Simulation summary

| Formula | Space group | Method | Minimum site-exchange energy of two unlike atoms [eV] |
|---|---|---|---|
| Y6CoBi2 | P-62m, no. 189 | r2SCAN | 1.40 |